Simulation summary

We ran r2SCAN+rVV10 on a C atom (in a molecule with no bond to the surface; bonded to 3 H and Si; one of 3 alike) of intact adsorbed SiMe3(NMe2) on a-SiO2 functionalized with OH at 4.1 groups/nm² (adsorbate coverage of 0.69 per nm²) (remark: one small patch, and a learned potential made the glass; the surface is metastable, as it has a lower form) and found that its bond length d(C-H) is 1.09 angstrom, its bond length d(C-Si) is 1.86 angstrom and its Δz above the uppermost heavy atom of the adsorbate-free surface is -0.2 angstrom.

We ran ωB97X-D3(BJ) on gaseous THF⁺ (doublet, cation of: tetrahydrofuran) and found that its smallest carbon-hydrogen bond distance is 1.098 angstrom, its maximum bond length d_max(C–H) is 1.119 angstrom, its shortest C–C bond is 1.520 angstrom, its bond length r_max(C–C) is 1.536 angstrom and its d(C-O) is 1.425 angstrom.